Calculated properties

crystal  functional  r(Y-N), leaving ligand, reactant geometry [angstrom]  total bond order to the leaving ligand (Wiberg-Mayer analysis)  relaxed force constant of the dissociating bond [N/m]  QTAIM charge of the leaving ligand in the reactant [e]  electronic dissociation energy to frozen fragments [kJ mol⁻¹]
the gas-phase reaction YCp3(NMe3) → YCp3 + NMe3  PBE0-D3(BJ)  2.731  0.27  32  0.03  97
gas-phase reaction Y(NEtMe)3 → Y(NEtMe)2 + NEtMe  PBE0-D3(BJ)  2.161  0.87  210  -0.69  351
the gas-phase reaction YCl2(NEt2) → YCl2 + NEt2  PBE0-D3(BJ)  2.111  0.92  244  -0.61  373